Simulation summary

At the LAK level, tetragonal B1 In2 P3 in I-4m2, no. 119 (remark: doubtful) shows an electron effective mass of 0.21 m_e.

At the GGA-PBEsol level, tetragonal Al1 Hf4 Ni1 in I422, no. 97 shows a resistivity times mean free path, ρλ (in the basal plane) of 21.36 10⁻¹⁶ Ω m², a resistivity times mean free path, ρλ (along c) of 12.29 10⁻¹⁶ Ω m², a Poisson's ratio (Hill average) of 0.414, a longitudinal speed of sound in a polycrystal of 3.636 km/s, a transverse speed of sound in a polycrystal of 1.390 km/s and an elastic Debye temperature of 177.8 K.

At the GGA-PBEsol level, tetragonal Ge1 Si6 Sn1 in P-42m, no. 111 (+2.4% biaxial strain in the (001) plane) shows a volume of 22.5 Å³/atom.

According to GGA-PBEsol, orthorhombic Nb1 Pd8 V1 in Cmmm, no. 65 has a density of states within about 0.2 eV of the Fermi level of 1.070 states/eV per atom, a shear modulus (Hill average) of 75.27 GPa, a Young's modulus (Hill average) of 201.2 GPa, a Poisson's ratio (Hill average) of 0.337, a longitudinal speed of sound in a polycrystal of 5.202 km/s and a transverse speed of sound in a polycrystal of 2.580 km/s.

According to SevenNet-0 (machine-learned potential), orthorhombic Cu1 Ir1 Zr1 in Cmcm, no. 63 (at 5 GPa) has a lowest optical phonon at the zone centre (negative if imaginary) of 50.49 cm⁻¹.

At the r²SCAN level, monoclinic P4 Ti1 in C2/m, no. 12 (on the lattice of VP4) shows an electron-phonon coupling constant λ of 0.379 and an electrons' mean free path at 300 K of 8.950 nm.

At the WC level, trigonal Co1 Fe2 in P-3m1, no. 164 shows a density of states within about 0.2 eV of the Fermi level of 0.437 states/eV per atom, a spin polarisation near the Fermi level of -14.75 % and a largest spin moment on one atom of 2.719 μB.

According to rVV10, monoclinic O1 S1 Te1 in P2_1/m, no. 11 has a volume of 19.3 Å³/atom.

According to GFN1-xTB (tight binding), ZrPt2SSe5 in P3m1 (remark: doubtful: it relaxed to a cell whose proportions differ from the given one's by over 8%) has a volume of 19.8 Å³/atom.

According to DD-RSH-CAM, monoclinic Cd2 Hg2 Mg1 S6 Zn1 in Cm, no. 8 (-3% biaxial strain in the (001) plane, other dimensions held) has a calculated band gap of 2.44 eV.

According to r²SCAN, monoclinic S1 Sc4 Se3 Te2 in C2, no. 5 (-2% biaxial strain in the (010) plane) has a volume of 25.9 Å³/atom.

According to GGA-PBEsol, HfPbGe2O8 in C2/m has a formation energy of -1.88 eV/atom.